According to r²SCAN, GeSi5N8 (space group Pm) (-3.6% biaxial strain in the (100) plane, other dimensions held) has a static dielectric constant of 7.9.
In the lab, InP (zincblende, F-43m) at ambient pressure shows a static permittivity of 12.4 (298 K). At the DFT-LDA level, InP (space group P63mc) (at 10 GPa) (remark: doubtful) shows a static dielectric constant of 11.7.
Experimentally, unstrained TeO2 (P41212) has a static permittivity of 23.4 (single crystal, 298 K). At the GGA-PBEsol level, α-TeO2 (space group P41212) (-3.6% uniaxial strain along [110]) shows a static dielectric constant of 25.4.
At the GGA-PBEsol level, TiSi2O6 (space group C2) (-1% biaxial strain in the (100) plane) shows a static dielectric constant of 5.6.
At the GGA-PBEsol level, ordered Hf₀.₂₅Zr₀.₇₅O₂ (space group I4̄2m) shows a static dielectric constant of 52.3.
According to GGA-PBEsol, NaSbF₆ (space group Fm3̄m) (ε_[110] = -0.8%, uniaxial) has a static dielectric constant of 3.5.
At the GGA-PBEsol level, LuKS₂ (space group R3̄m) (-1.5% (101̄0) biaxial strain) shows a static dielectric constant of 11.8.
According to GGA-PBEsol, ordered GaP₀.₅As₀.₅ (space group P4̄m2) (-0.5% (100) biaxial strain) (remark: doubtful) has a static dielectric constant of 13.9.
At the r²SCAN level, ordered Sn₀.₅Ge₀.₅O₂ (space group P2/c) shows a static dielectric constant of 12.8.
When TaLiO3 (R3c) is measured, the static permittivity is 45 (single crystal). According to GGA-PBEsol, LiNbO3-type TaLiO₃ has a static dielectric constant of 40.4.
According to GGA-PBEsol, MgCd2ZnS4 (space group Pm) (+1.2% biaxial strain in the (001) plane) has a static dielectric constant of 8.8.
At the GGA-PBE level, AlGa₂P₃ (space group Imm2) shows a static dielectric constant of 12.0.
In experiments on PbCl2 (Pnma), the static permittivity is 33.5 (C23, at 5 MHz). According to GGA-PBEsol, cotunnite (PbCl₂) (space group Pnma) has a static dielectric constant of 29.0.
In the lab, unstrained CdS (P63mc) shows a static permittivity of 9.4. At the GGA-PBEsol level, zinc-blende CdS (uniaxial ε_[001] = +3%, ε⊥ = 0) (remark: doubtful) shows a static dielectric constant of 10.4.
At the DFT-LDA level, tetragonal ZrOS (space group P4/nmm) (+2% biaxial strain in (001), no Poisson relaxation) (remark: doubtful) shows a static dielectric constant of 22.9.
Measurements on TiO2 (rutile, P42/mnm) find a static permittivity of 173 (single crystal, along the principal crystal axis). According to GGA-PBE, TiO2 (space group Fd-3m) has a static dielectric constant of 7.5.
According to GGA-PBE, Al₂GaSbAs₂ (space group I4̄m2) (remark: doubtful) has a static dielectric constant of 14.8.
At the GGA-PBEsol level, Al₃As₂Sb (space group Imm2) (-1% (001) biaxial strain) (remark: doubtful) shows a static dielectric constant of 12.3.
At the GGA-PBE level, Mg3PbF8 (space group Pm-3m) shows a static dielectric constant of 29.9.
At the GGA-PBEsol level, vacancy-ordered double perovskite Cs₂TeCl₆ shows a static dielectric constant of 7.4.
At the GGA-PBE level, TiMg₂SiO₆ (space group R3) (under 3 GPa pressure) shows a static dielectric constant of 14.1.
According to GGA-PBE, AlScMgO₄ (space group R3m) (+1.5% biaxial strain in (0001), no Poisson relaxation) has a static dielectric constant of 15.2.
According to GGA-PBE, MgZnO2 (space group P3m1) (+2% biaxial strain in the (10-10) plane) has a static dielectric constant of 8.2.
When unstrained AlP (F-43m) is measured, the static permittivity is 9.8 (300 K). According to GGA-PBE, wurtzite AlP (space group P6₃mc) (uniaxial ε_[11̄00] = +3%, ε⊥ = 0) has a static dielectric constant of 10.7.
Experiment gives unstrained GaN (wurtzite, P63mc) a static permittivity of 10. According to GGA-PBEsol, wurtzite GaN (space group P6₃mc) (ε_[0001] = -2%, uniaxial) has a static dielectric constant of 10.2.
At the GGA-PBEsol level, Na2PtH6 (space group Fm-3m) (+1% biaxial strain in the (001) plane) shows a static dielectric constant of 7.1.
According to GGA-PBE, ordered PbHf₀.₅Ti₀.₅O₃ (space group P4mm) (relaxed from P4mm) has a static dielectric constant of 106.7.
When HfO2 (orthorhombic ferroelectric, Pca21) is measured, the static permittivity is 30 (approximate value, polycrystalline film). At the GGA-PBEsol level, polar orthorhombic HfO₂ (space group Pca2₁) (+3% biaxial strain in (001), no Poisson relaxation) shows a static dielectric constant of 27.7.
According to GGA-PBE, ordered Cd₀.₂₅Hg₀.₂₅Zn₀.₅S (space group P3m1) (remark: doubtful) has a static dielectric constant of 12.3.
Measurements on MgSO4 (phase not stated) find a static permittivity of 8.2 (298 K). At the GGA-PBEsol level, MgSO4 (space group Cmcm) shows a static dielectric constant of 6.7.
At the GGA-PBEsol level, ordered Al₀.₅Ga₀.₅As (space group P4̄m2) (+0.8% (001) biaxial strain) (remark: doubtful) shows a static dielectric constant of 13.9.
At the GGA-PBEsol level, ScTaO4 (space group Pc) (at 12 GPa) shows a static dielectric constant of 19.5.